{"formula": "FrAg₃S₂", "sg": "P3̄m1, trigonal", "xc": "HLE17", "E_onset (α = 10 μm⁻¹) [eV]": 4.105, "R(589 nm) [%]": 11.33, "n at 589 nm": 2.015, "k (589 nm)": 0.000, "n at 193 nm": 1.137, "k (193 nm)": 0.976}
{"formula": "ThTlAuSeS₂", "sg": "Cmcm, orthorhombic", "xc": "PBE0", "E_onset (α = 10 μm⁻¹) [eV]": 3.595, "R(589 nm) [%]": 24.42, "n at 589 nm": 2.954, "k (589 nm)": 0.000, "n at 193 nm": 2.363, "k (193 nm)": 2.171}
{"formula": "LiAlSnSe₄", "sg": "Imma, orthorhombic", "xc": "Hartree-Fock", "E_onset (α = 10 μm⁻¹) [eV]": 6.650, "R(589 nm) [%]": 12.48, "n at 589 nm": 2.093, "k (589 nm)": 0.000, "n at 193 nm": 2.568, "k (193 nm)": 0.006}
{"formula": "MgGa₂SnN₄", "sg": "Pmm2, orthorhombic", "xc": "r²SCAN", "E_onset (α = 10 μm⁻¹) [eV]": 2.993, "R(589 nm) [%]": 19.32, "n at 589 nm": 2.539, "k (589 nm)": 0.252, "n at 193 nm": 2.518, "k (193 nm)": 1.199}
{"formula": "LaCuS2", "sg": "R-3m", "xc": "PBEsol0", "E_onset (α = 10 μm⁻¹) [eV]": 4.221, "R(589 nm) [%]": 15.12, "n at 589 nm": 2.272, "k (589 nm)": 0.000, "n at 193 nm": 2.536, "k (193 nm)": 1.384}
{"formula": "Zr2TiS3Se3", "sg": "R3", "xc": "r2SCAN+D3(BJ)", "E_onset (α = 10 μm⁻¹) [eV]": 1.317, "R(589 nm) [%]": 45.18, "n at 589 nm": 3.348, "k (589 nm)": 2.350, "n at 193 nm": 1.668, "k (193 nm)": 1.855}
{"formula": "ordered Cd₀.₂Mg₀.₈O", "sg": "I4̄, tetragonal", "xc": "GGA-PBEsol", "E_onset (α = 10 μm⁻¹) [eV]": 3.332, "R(589 nm) [%]": 11.75, "n at 589 nm": 2.043, "k (589 nm)": 0.000, "n at 193 nm": 2.200, "k (193 nm)": 0.572}
{"formula": "VIn₃O₆", "sg": "R3, rhombohedral", "xc": "r²SCAN", "E_onset (α = 10 μm⁻¹) [eV]": 3.410, "R(589 nm) [%]": 14.64, "n at 589 nm": 2.238, "k (589 nm)": 0.057, "n at 193 nm": 2.232, "k (193 nm)": 1.228}
{"formula": "KAu2AsSe4", "sg": "I222", "xc": "PBE0", "E_onset (α = 10 μm⁻¹) [eV]": 2.809, "R(589 nm) [%]": 21.48, "n at 589 nm": 2.728, "k (589 nm)": 0.016, "n at 193 nm": 1.891, "k (193 nm)": 1.409}
{"formula": "Ga6N5P", "sg": "R3", "xc": "B1WC", "E_onset (α = 10 μm⁻¹) [eV]": 4.221, "R(589 nm) [%]": 19.76, "n at 589 nm": 2.601, "k (589 nm)": 0.003, "n at 193 nm": 2.819, "k (193 nm)": 1.385}
{"formula": "Al3PAs2", "sg": "I-4m2", "xc": "mBEEF", "E_onset (α = 10 μm⁻¹) [eV]": 3.591, "R(589 nm) [%]": 25.23, "n at 589 nm": 3.019, "k (589 nm)": 0.000, "n at 193 nm": 1.577, "k (193 nm)": 3.000}
{"formula": "Sr₂SnS₃", "sg": "C2/c, monoclinic", "xc": "HSE", "E_onset (α = 10 μm⁻¹) [eV]": 2.720, "R(589 nm) [%]": 23.95, "n at 589 nm": 2.917, "k (589 nm)": 0.000, "n at 193 nm": 1.534, "k (193 nm)": 1.546}
{"formula": "Sn₃SiS₄Te₄", "sg": "P1, triclinic", "xc": "r2SCAN+D3(BJ)", "E_onset (α = 10 μm⁻¹) [eV]": 2.010, "R(589 nm) [%]": 29.23, "n at 589 nm": 3.254, "k (589 nm)": 0.542, "n at 193 nm": 1.771, "k (193 nm)": 1.905}
{"formula": "Pb₂MgCdSn₂Se₆", "sg": "C2, monoclinic", "xc": "mTASK", "E_onset (α = 10 μm⁻¹) [eV]": 1.967, "R(589 nm) [%]": 39.70, "n at 589 nm": 4.247, "k (589 nm)": 0.801, "n at 193 nm": 1.159, "k (193 nm)": 1.726}
{"formula": "Li2GeS3", "sg": "Imm2", "xc": "DD-RSH-CAM", "E_onset (α = 10 μm⁻¹) [eV]": 4.956, "R(589 nm) [%]": 14.18, "n at 589 nm": 2.208, "k (589 nm)": 0.000, "n at 193 nm": 2.867, "k (193 nm)": 1.072}
{"formula": "Mg₄Ag₂InGaS₈", "sg": "Amm2, orthorhombic", "xc": "GGA-PBEsol", "E_onset (α = 10 μm⁻¹) [eV]": 2.931, "R(589 nm) [%]": 22.05, "n at 589 nm": 2.759, "k (589 nm)": 0.166, "n at 193 nm": 2.506, "k (193 nm)": 1.735}